Calculated properties

Task: estimate the PET-OMat-S (machine-learned potential) result for CuAu-ordered InGaP2 [P-4m2] (+3% (001) biaxial strain).
Answer: strain energy per atom 12.82 meV/atom and direction-averaged in-plane stress σip (positive for tension) 2.764 GPa